Task: estimate the DFT-PBEsol result for PbOsTaLi [#216].
Answer: lowest zone-centre optic mode frequency (negative when imaginary) 132.8 1/cm, ε∞ (isotropic average) 23.54, orientation-averaged phonon thermal conductivity at 300 K 7.422 W/m-K, Tr(κL)/3 at 300 K with zero isotopic mass variance 7.447 W/m-K, isotropically averaged refractive index n(λ → ∞) 4.852 and birefringence (ne − no) 0.000

Task: estimate the DFT-PBEsol result for Co8N [Fm-3m] (+4.5% shear strain between [001] and [110]).
Answer: lowest zone-centre optic mode frequency (negative when imaginary) 108.2 1/cm

Q: What does PET-OMat-S (machine-learned potential) give for Ni3RhLu2 [#166]?
A: The lowest zone-centre optic mode frequency (negative when imaginary) is 89.04 1/cm.

Q: What does PET-OMAD-S (machine-learned potential) give for ZrCa6Se8 [#225]?
A: The lowest zone-centre optic mode frequency (negative when imaginary) is 70.04 1/cm, the orientation-averaged phonon thermal conductivity at 300 K is 3.865 W/m-K and the Tr(κL)/3 at 300 K with zero isotopic mass variance is 3.974 W/m-K.